Computed values

With rVV10, we obtain for HfPbSe3Te (space group P3m1) ((0001)-plane biaxial strain: +2.4%) an atomic volume of 29.4 Å³/atom.

With EAM (force field), we obtain for TiPdAg2 (space group Pmmn) an atomic volume of 16.8 Å³/atom.

With DFT-r2SCAN, we obtain for CdIn2SiO6 (space group R-3) an atomic volume of 11.4 Å³/atom.

Calculations on VNi (space group P4/mmm) with DFT-HSE06 yield an atomic volume of 11.5 Å³/atom.